## YHf2F11 [Ibam]
r²SCAN shifted to the HSE06 gap results
refractive index at 589 nm for light polarized along a: 1.51
refractive index at 589 nm for light polarized along b: 1.51
nc(589 nm): 1.49

## FeP₂O₇ [C2/m]
r²SCAN+U shifted to the HSE06 gap results
RI at 589 nm (12° from the c axis): 1.76
refractive index at 589 nm for light polarized along b: 1.89
principal refractive index at 589 nm (42° from a): 2.46

## C₁₄H₈Cl₂N₄O₂ [C2/m]
r²SCAN+rVV10 shifted to the HSE06 gap results
refractive index at 589 nm for light polarized along b: 1.64
RI at 589 nm (19° from the c axis): 1.82
principal refractive index at 589 nm (21° from a): 1.97

## Ba₁₀N₅Cl₄F [R-3m]
r²SCAN+rVV10 shifted to the HSE06 gap results
ordinary-ray index of refraction at a wavelength of 589 nm: 2.37
nc(589 nm): 2.35

## Ba₂BiNbO₆ [R-3]
r²SCAN shifted to the HSE06 gap + SOC results
ordinary-ray index of refraction at a wavelength of 589 nm: 2.43
nc(589 nm): 2.42

## PdCl3 [C2/c]
r²SCAN shifted to the HSE06 gap results
RI at 589 nm (28° from the c axis): 2.22
refractive index at 589 nm for light polarized along b: 3.39
principal refractive index at 589 nm (39° from a): 3.09

## Ca₂InGaS₅ [Cmc2₁]
r²SCAN shifted to the HSE06 gap results
refractive index at 589 nm for light polarized along a: 2.53
refractive index at 589 nm for light polarized along b: 2.48
nc(589 nm): 2.55

## BaSrAg2Se2F2 [P4mm]
r²SCAN shifted to the HSE06 gap results
ordinary-ray index of refraction at a wavelength of 589 nm: 2.57
nc(589 nm): 2.41

## Li3AgZr2S6 [C2/m]
r²SCAN shifted to the HSE06 gap results
nc(589 nm): 2.77
n(589 nm) for E ⊥ bc: 3.01
refractive index at 589 nm for light polarized along b: 3.07

## Mg₂[B₂O₄(OH)](OH) [P2₁/c]
r²SCAN shifted to the HSE06 gap results
principal refractive index at 589 nm (3° from a): 1.57
refractive index at 589 nm for light polarized along b: 1.63
n (λ = 589 nm, E nearly ⊥ ab): 1.64
experimental value: refractive index 1.649 (szaibelyite, at 589 nm, single value)

## BaAl₄O₇ [Pnma]
r²SCAN shifted to the HSE06 gap results
refractive index at 589 nm for light polarized along a: 1.64
refractive index at 589 nm for light polarized along b: 1.64
nc(589 nm): 1.65

## CsSrIrH6 [P312]
r²SCAN shifted to the HSE06 gap + SOC results
ordinary-ray index of refraction at a wavelength of 589 nm: 1.83
nc(589 nm): 1.81

## lithium zinc orthophosphate [Pna2₁]
r²SCAN shifted to the HSE06 gap results
refractive index at 589 nm for light polarized along a: 1.60
refractive index at 589 nm for light polarized along b: 1.60
nc(589 nm): 1.61

## C16H12CoN6S2 [C2/c]
r²SCAN+rVV10 shifted to the HSE06 gap results
refractive index at 589 nm for light polarized along b: 1.72
principal refractive index at 589 nm (51° from a): 1.90
RI at 589 nm (27° from the c axis): 1.96

## MnInF₃ [Ama2]
r²SCAN+U shifted to the HSE06 gap results
refractive index at 589 nm for light polarized along a: 1.98
refractive index at 589 nm for light polarized along b: 1.95
nc(589 nm): 1.82

## La4SiO8 [Pnma]
r²SCAN shifted to the HSE06 gap results
refractive index at 589 nm for light polarized along a: 1.95
refractive index at 589 nm for light polarized along b: 1.93
nc(589 nm): 1.96

## CoTi₂O₂(PO₄)₂ [P2₁/c]
r²SCAN+U shifted to the HSE06 gap results
principal refractive index at 589 nm (43° from a): 1.89
refractive index at 589 nm for light polarized along b: 1.92
RI at 589 nm (13° from the c axis): 2.12

## ordered Hg₀.₂₅Zn₀.₇₅Te [Pmn2₁]
r²SCAN+rVV10 shifted to the HSE06 gap results
refractive index at 589 nm for light polarized along a: 3.22
refractive index at 589 nm for light polarized along b: 3.18
nc(589 nm): 3.27

## RbAgPb₂Br₆ [R3]
r²SCAN shifted to the HSE06 gap + SOC results
ordinary-ray index of refraction at a wavelength of 589 nm: 2.35
nc(589 nm): 2.34

## Rb₂AgF₅ [P4/mmm]
r²SCAN shifted to the HSE06 gap results
ordinary-ray index of refraction at a wavelength of 589 nm: 1.67
nc(589 nm): 2.87

## C₁₀H₁₃NO [P1]
r²SCAN+rVV10 shifted to the HSE06 gap results
RI at 589 nm (25° from the c axis): 1.62
principal refractive index at 589 nm (8° from a): 1.76
refractive index at 589 nm in a direction 14° from the b axis: 1.78

## YbSi₂O₂N₂ [P1]
r²SCAN shifted to the HSE06 gap results
RI at 589 nm (⊥ ac plane): 1.99
principal refractive index at 589 nm (7° from a): 2.01
n (λ = 589 nm, E nearly ⊥ ab): 2.10

## BaZrWN₄ [P2₁/m]
r²SCAN shifted to the HSE06 gap results
refractive index at 589 nm for light polarized along b: 2.52
n (λ = 589 nm, E nearly ⊥ ab): 2.53
principal refractive index at 589 nm (4° from a): 2.71

## MgMnB₂O₅ [P-1]
r²SCAN+U shifted to the HSE06 gap results
principal refractive index at 589 nm (34° from a): 1.66
refractive index at 589 nm in a direction 39° from the b axis: 1.72
RI at 589 nm (43° from the c axis): 1.74